Computed values

Within SCAN, Sc2TaNbPd12 [I4/mmm] is found to have a mean density of states in a window of roughly ±0.4 eV centred on E_F of 0.414 states/eV per atom.
Within PBEsol, the SrPdAs(11-20) surface [P63/mmc, no. 194] (film thickness 6.4 Å) is found to have a ⟨d_NN⟩ of 2.664 Å, a slab thickness between the outermost nuclei of 4.285 Å and a minimum interatomic distance of 2.394 Å.
VFeP [Pnma] was studied in MS1 (remark: doubtful: it includes the strain energy of another functional's geometry), where its formation energy from the elements equals -0.73 eV per atom.
Within r2SCAN+SOC, Fr2TaCl6 [Fm-3m, no. 225] is found to have a formation energy from the elements of -1.92 eV per atom.
Within r²SCAN, the YIrPtSi2(100) surface [P4/nmm, no. 129] (film thickness 10.2 Å) is found to have a work function Φ of 4.44 eV.
Within PBEsol, a Ti substitutional on Sc (site 2 of 2) in Sc3ZrPd12 [P4/mmm, no. 123] (1 out of 6) is found to have a substitution energy E_sub of 0.63 eV.
Within N12, the Ti6Ta2Mo(0001) surface [P-3, no. 147] (film thickness 5.6 Å) (remark: doubtful: the cells may differ in a second way, such as a distortion that only some of them made, so their differences needn't come from the stated change) is found to have a mean density of states in a window of roughly ±0.2 eV centred on E_F of 1.793 states/eV per atom.
Within r²SCAN, Si substituting for Ga in V2GaC [P63/mmc] (1 in 8) is found to have a lattice parameter along the a axis of 2.919 Å, a lattice constant c of 12.68 Å, an average distance from the dopant site to its 12 nearest neighbors of 2.776 Å and a ΔV/V (per-atom volumes) of -0.652 %.
Within PBEsol, a neutral Pd interstitial in UPdSb2 [P4/nmm] (32-atom cell) is found to have a mean density of states in a window of roughly ±0.4 eV centred on E_F of 1.781 states/eV per atom, a DOS spin polarization near E_F of 0.24 %, a net spin magnetization integrated over the cell of 0.403 Bohr magnetons and a largest local magnetic moment (spin contribution) of 2.054 Bohr magnetons.
the NiAs-type niobium monosulfide(10-10) surface (film thickness 16.9 Å) was studied in r²SCAN, where its ⟨d_NN⟩ equals 2.463 Å, its slab thickness between the outermost nuclei equals 16.25 Å and its minimum interatomic distance equals 2.355 Å.
RuCo4Si5 [P4/mmm, no. 123] was studied in PBEsol, where its volume equals 10.8 Å^3/atom.
The (001) surface of Fe2IrRh6 [C2/m] (12.9 Å film) was studied in r²SCAN, where its surface energy per unit area equals 2.21 J/m^2.